DFT results

HCOOH on the (0001) surface of ruthenium precovered with 5.9 chlorine atoms per nm², 1.02 nm² cell; rev-vdW-DF2; adsorbate net charge from Bader charge analysis: -0.01 e; ΔΦ_ads: -0.45 eV; highest-frequency harmonic mode of the adsorbate: 3026 cm⁻¹
SiHI2 adsorbed on the C6H6-precovered, Si-terminated C54-TiSi2(111) surface (1.7 C6H6/nm²), 1.82 nm² cell; rev-vdW-DF2; adsorbate net charge from Bader charge analysis: -0.51 e; ΔΦ_ads: 0.48 eV; highest-frequency harmonic mode of the adsorbate: 2053 cm⁻¹